Calculated properties

Q: What does r2SCAN meta-GGA give for Pt$_8$Ga$_3$Ge (space group Pm)?
A: The nearest-neighbour bond length d(Pt–Ge) is 2.49 angstrom and the nearest-neighbour bond length d(Pt–Ga) is 2.52 angstrom.

Task: estimate the r2SCAN meta-GGA result for TbPtGe (space group Pnma).
Answer: nearest-neighbour bond length d(Pt–Ge) 2.54 angstrom and nearest-neighbour bond length d(Tb–Pt) 3.00 angstrom

Q: What does r2SCAN+rVV10 give for Pb$_2$Pa$_2$Se$_7$ (space group Imm2)?
A: The nearest-neighbour bond length d(Pb–Se) is 2.78 angstrom and the nearest-neighbour bond length d(Pa–Se) is 2.83 angstrom.

Task: estimate the r2SCAN+rVV10 result for Li2Se4Tl2U (space group C2/m).
Answer: nearest-neighbour bond length d(Li–Se) 2.56 angstrom, nearest-neighbour bond length d(U–Se) 2.82 angstrom and nearest-neighbour bond length d(Tl–Se) 3.08 angstrom

Q: What does r2SCAN meta-GGA give for Hf3Pd4Zn4 (space group Immm)?
A: The nearest-neighbour bond length d(Pd–Zn) is 2.51 angstrom and the smallest hafnium–hafnium separation d$_{min}$ is 2.89 angstrom.

Q: What does r2SCAN+rVV10 give for Ba$_3$In$_2$Sb$_4$ (space group Pnnm)?
A: The nearest-neighbour bond length d(In–Sb) is 2.85 angstrom and the nearest-neighbour bond length d(Ba–Sb) is 3.41 angstrom.

Task: estimate the r2SCAN meta-GGA result for FeRh$_2$Pt$_8$ (space group C2/m).
Answer: nearest-neighbour bond length d(Fe–Pt) 2.70 angstrom, smallest platinum–platinum separation d$_{min}$ 2.70 angstrom and nearest-neighbour bond length d(Rh–Pt) 2.72 angstrom

Task: estimate the r2SCAN+U result for Mg$_6$ZnMnO$_8$ (space group P4/mmm).
Answer: nearest-neighbour bond length d(Zn–O) 2.07 angstrom, nearest-neighbour bond length d(Mg–O) 2.10 angstrom and nearest-neighbour bond length d(Mn–O) 2.13 angstrom

Q: What does r2SCAN meta-GGA give for SrZnAl$_3$ (space group I$\bar{4}$m2)?
A: The smallest aluminum–aluminum separation d$_{min}$ is 2.64 angstrom, the nearest-neighbour bond length d(Zn–Al) is 2.65 angstrom and the nearest-neighbour bond length d(Sr–Al) is 3.35 angstrom.

Task: estimate the r2SCAN meta-GGA result for YNi$_2$IrB (space group P4/mmm).
Answer: nearest-neighbour bond length d(Ni–B) 2.03 angstrom, nearest-neighbour bond length d(Ir–B) 2.06 angstrom and nearest-neighbour bond length d(Y–Ir) 2.87 angstrom

Task: estimate the r2SCAN+rVV10 result for HoSI (space group Pmmn).
Answer: nearest-neighbour bond length d(Ho–S) 2.69 angstrom and nearest-neighbour bond length d(Ho–I) 3.01 angstrom

Q: What does r2SCAN meta-GGA give for Au$_3$InSn (space group Pmmn)?
A: The smallest gold–gold separation d$_{min}$ is 2.79 angstrom, the nearest-neighbour bond length d(Au–In) is 2.79 angstrom and the nearest-neighbour bond length d(Au–Sn) is 2.83 angstrom.